When the 155Gd Mössbauer spectrum of NiGd2BaO5 (space group Immm) is calculated with r2SCAN, the isomer shift δ at the Gd site referred to a source embedded in SmPd3 is 0.51 mm/s, the Gd quadrupole coupling constant is -6.04 mm/s, the Gd-site Vzz is -13.7 ×10²¹ V/m² and the EFG asymmetry (Gd) is 0.45.
When the 155Gd Mössbauer spectrum of AlGdO3 (space group R-3c) is calculated with r2SCAN, the isomer shift δ at the Gd site referred to a source embedded in SmPd3 is 0.59 mm/s, the Gd quadrupole coupling constant is 6.13 mm/s, the Gd-site Vzz is 13.9 ×10²¹ V/m² and the EFG asymmetry (Gd) is 0.00.
We ran r2SCAN+rVV10 on the 155Gd Mössbauer spectrum of GdTlP2Se6 (space group P21) and found that its isomer shift δ at the Gd site referred to a source embedded in SmPd3 is 0.61 mm/s, its Gd quadrupole coupling constant is -2.59 mm/s, its Gd-site Vzz is -5.89 ×10²¹ V/m² and its EFG asymmetry (Gd) is 0.88.
When the 155Gd Mössbauer spectrum of half-Heusler BiPtGd is calculated with r2SCAN+rVV10, the isomer shift δ at the Gd site referred to a source embedded in SmPd3 is 0.40 mm/s, the Gd quadrupole coupling constant is -0.02 mm/s, the Gd-site Vzz is -0.041 ×10²¹ V/m² and the EFG asymmetry (Gd) is 0.00.
We ran r2SCAN+rVV10 on the 155Gd Mössbauer spectrum of GdThAs2 (space group R-3m) and found that its isomer shift δ at the Gd site referred to a source embedded in SmPd3 is 0.58 mm/s, its Gd quadrupole coupling constant is -0.34 mm/s, its Gd-site Vzz is -0.76 ×10²¹ V/m² and its EFG asymmetry (Gd) is 0.13.
When the 155Gd Mössbauer spectrum of GdCsS2 (space group P63/mmc) is calculated with r2SCAN+rVV10, the isomer shift δ at the Gd site referred to a source embedded in SmPd3 is 0.51 mm/s, the Gd quadrupole coupling constant is 2.40 mm/s, the Gd-site Vzz is 5.45 ×10²¹ V/m² and the EFG asymmetry (Gd) is 0.01.
We ran r2SCAN on the 155Gd Mössbauer spectrum of Gd2O2Te (space group I4/mmm) and found that its isomer shift δ at the Gd site referred to a source embedded in SmPd3 is 0.52 mm/s, its Gd quadrupole coupling constant is 6.41 mm/s, its Gd-site Vzz is 14.6 ×10²¹ V/m² and its EFG asymmetry (Gd) is 0.00.
When the 155Gd Mössbauer spectrum of Gd2SiAt2 (space group P-3m1) is calculated with r2SCAN+rVV10, the isomer shift δ at the Gd site referred to a source embedded in SmPd3 is 0.50 mm/s, the Gd quadrupole coupling constant is 0.06 mm/s, the Gd-site Vzz is 0.134 ×10²¹ V/m² and the EFG asymmetry (Gd) is 0.83.
When the 155Gd Mössbauer spectrum of RuGdC2 (space group Cmcm) is calculated with r2SCAN, the isomer shift δ at the Gd site referred to a source embedded in SmPd3 is 0.54 mm/s, the Gd quadrupole coupling constant is -6.40 mm/s, the Gd-site Vzz is -14.5 ×10²¹ V/m² and the EFG asymmetry (Gd) is 0.89.
We ran r2SCAN on the 155Gd Mössbauer spectrum of InAuGd (space group P-62m) and found that its isomer shift δ at the Gd site referred to a source embedded in SmPd3 is 0.43 mm/s, its Gd quadrupole coupling constant is -2.54 mm/s, its Gd-site Vzz is -5.78 ×10²¹ V/m² and its EFG asymmetry (Gd) is 0.94.
We ran r2SCAN+rVV10 on the 155Gd Mössbauer spectrum of GdK3I6 (space group C2) and found that its isomer shift δ at the Gd site referred to a source embedded in SmPd3 is 0.54 mm/s, its Gd quadrupole coupling constant is 0.67 mm/s, its Gd-site Vzz is 1.53 ×10²¹ V/m² and its EFG asymmetry (Gd) is 0.99.
When the 155Gd Mössbauer spectrum of Ni4GdP2 (space group P42/mnm) is calculated with r2SCAN, the isomer shift δ at the Gd site referred to a source embedded in SmPd3 is 0.50 mm/s, the Gd quadrupole coupling constant is -3.12 mm/s, the Gd-site Vzz is -7.09 ×10²¹ V/m² and the EFG asymmetry (Gd) is 0.07.
We ran r2SCAN on the 155Gd Mössbauer spectrum of Gd3Pt4 (space group R-3) and found that its isomer shift δ at the Gd site referred to a source embedded in SmPd3 is 0.23 mm/s, its Gd quadrupole coupling constant is -2.56 mm/s, its Gd-site Vzz is -5.81 ×10²¹ V/m² and its EFG asymmetry (Gd) is 0.54.
We ran r2SCAN+rVV10 on the 155Gd Mössbauer spectrum of MnGdCsS3 (space group Cmcm) and found that its isomer shift δ at the Gd site referred to a source embedded in SmPd3 is 0.51 mm/s, its Gd quadrupole coupling constant is 3.56 mm/s, its Gd-site Vzz is 8.09 ×10²¹ V/m² and its EFG asymmetry (Gd) is 0.53.
When the 155Gd Mössbauer spectrum of GdTlSeS (space group R3m) is calculated with r2SCAN+rVV10, the isomer shift δ at the Gd site referred to a source embedded in SmPd3 is 0.51 mm/s, the Gd quadrupole coupling constant is 1.62 mm/s, the Gd-site Vzz is 3.69 ×10²¹ V/m² and the EFG asymmetry (Gd) is 0.04.
We ran r2SCAN on the 155Gd Mössbauer spectrum of YGdLi2F8 (space group I-4) and found that its isomer shift δ at the Gd site referred to a source embedded in SmPd3 is 0.60 mm/s, its Gd quadrupole coupling constant is -3.17 mm/s, its Gd-site Vzz is -7.19 ×10²¹ V/m² and its EFG asymmetry (Gd) is 0.00.
When the 155Gd Mössbauer spectrum of GdIn3 (space group Pm-3m) is calculated with r2SCAN, the isomer shift δ at the Gd site referred to a source embedded in SmPd3 is 0.61 mm/s and the Gd quadrupole coupling constant is -0.07 mm/s.
We ran r2SCAN on the 155Gd Mössbauer spectrum of GdOHSe (space group P21/m) and found that its isomer shift δ at the Gd site referred to a source embedded in SmPd3 is 0.54 mm/s, its Gd quadrupole coupling constant is 3.97 mm/s, its Gd-site Vzz is 9.02 ×10²¹ V/m² and its EFG asymmetry (Gd) is 0.26.
When the 155Gd Mössbauer spectrum of SnPtGd (space group Pnma) is calculated with r2SCAN, the isomer shift δ at the Gd site referred to a source embedded in SmPd3 is 0.48 mm/s, the Gd quadrupole coupling constant is 1.38 mm/s, the Gd-site Vzz is 3.15 ×10²¹ V/m² and the EFG asymmetry (Gd) is 0.11.
We ran r2SCAN on the 155Gd Mössbauer spectrum of AuPd2Mg3Gd2La (space group Amm2) and found that its isomer shift δ at the Gd site referred to a source embedded in SmPd3 is 0.23 mm/s, its Gd quadrupole coupling constant is -1.89 mm/s, its Gd-site Vzz is -4.30 ×10²¹ V/m² and its EFG asymmetry (Gd) is 0.42.
When the 155Gd Mössbauer spectrum of YGdCBr2 (space group P3m1) is calculated with r2SCAN+rVV10, the isomer shift δ at the Gd site referred to a source embedded in SmPd3 is 0.43 mm/s, the Gd quadrupole coupling constant is 0.33 mm/s, the Gd-site Vzz is 0.76 ×10²¹ V/m² and the EFG asymmetry (Gd) is 0.00.
We ran r2SCAN on the 155Gd Mössbauer spectrum of GdLuHg2 (space group P4/mmm) and found that its isomer shift δ at the Gd site referred to a source embedded in SmPd3 is 0.39 mm/s, its Gd quadrupole coupling constant is -0.94 mm/s, its Gd-site Vzz is -2.13 ×10²¹ V/m² and its EFG asymmetry (Gd) is 0.00.
We ran r2SCAN on the 155Gd Mössbauer spectrum of C14 Ru2Gd and found that its isomer shift δ at the Gd site referred to a source embedded in SmPd3 is 0.15 mm/s, its Gd quadrupole coupling constant is -0.57 mm/s, its Gd-site Vzz is -1.30 ×10²¹ V/m² and its EFG asymmetry (Gd) is 0.00.
We ran r2SCAN+rVV10 on the 155Gd Mössbauer spectrum of GdNaSe2 (space group R-3m) and found that its isomer shift δ at the Gd site referred to a source embedded in SmPd3 is 0.51 mm/s, its Gd quadrupole coupling constant is 0.86 mm/s, its Gd-site Vzz is 1.95 ×10²¹ V/m² and its EFG asymmetry (Gd) is 0.03.
We ran r2SCAN on the 155Gd Mössbauer spectrum of Cu2YGdO2S2 (space group P4mm) and found that its isomer shift δ at the Gd site referred to a source embedded in SmPd3 is 0.51 mm/s, its Gd quadrupole coupling constant is 4.87 mm/s, its Gd-site Vzz is 11.1 ×10²¹ V/m² and its EFG asymmetry (Gd) is 0.00.
We ran r2SCAN on the 155Gd Mössbauer spectrum of GdCs3F6 (space group I4/m) and found that its isomer shift δ at the Gd site referred to a source embedded in SmPd3 is 0.54 mm/s, its Gd quadrupole coupling constant is 0.58 mm/s, its Gd-site Vzz is 1.31 ×10²¹ V/m² and its EFG asymmetry (Gd) is 0.00.
We ran r2SCAN+rVV10 on the 155Gd Mössbauer spectrum of GdHCl2 (space group P63/mmc) and found that its isomer shift δ at the Gd site referred to a source embedded in SmPd3 is 0.60 mm/s, its Gd quadrupole coupling constant is 5.63 mm/s, its Gd-site Vzz is 12.8 ×10²¹ V/m² and its EFG asymmetry (Gd) is 0.00.
We ran r2SCAN on the 155Gd Mössbauer spectrum of CoGdSi (space group P4/nmm) and found that its isomer shift δ at the Gd site referred to a source embedded in SmPd3 is 0.37 mm/s, its Gd quadrupole coupling constant is 0.85 mm/s, its Gd-site Vzz is 1.93 ×10²¹ V/m² and its EFG asymmetry (Gd) is 0.00.
We ran r2SCAN on the 155Gd Mössbauer spectrum of Gd2Rh5B4 (space group Fmmm) and found that its isomer shift δ at the Gd site referred to a source embedded in SmPd3 is 0.40 mm/s, its Gd quadrupole coupling constant is 7.41 mm/s, its Gd-site Vzz is 16.8 ×10²¹ V/m² and its EFG asymmetry (Gd) is 0.79.
We ran r2SCAN on the 155Gd Mössbauer spectrum of GdCd4O10B3 (space group Cm) and found that its isomer shift δ at the Gd site referred to a source embedded in SmPd3 is 0.52 mm/s, its Gd quadrupole coupling constant is -7.30 mm/s, its Gd-site Vzz is -16.6 ×10²¹ V/m² and its EFG asymmetry (Gd) is 0.87.
When the 155Gd Mössbauer spectrum of Mg2GdEu (space group P4/mmm) is calculated with r2SCAN, the isomer shift δ at the Gd site referred to a source embedded in SmPd3 is 0.26 mm/s, the Gd quadrupole coupling constant is 2.52 mm/s, the Gd-site Vzz is 5.73 ×10²¹ V/m² and the EFG asymmetry (Gd) is 0.15.
When the 155Gd Mössbauer spectrum of Rb7GdFe6O2(PO4)8 (space group P-1) is calculated with r2SCAN, the isomer shift δ at the Gd site referred to a source embedded in SmPd3 is 0.54 mm/s, the Gd quadrupole coupling constant is -2.83 mm/s, the Gd-site Vzz is -6.43 ×10²¹ V/m² and the EFG asymmetry (Gd) is 0.96.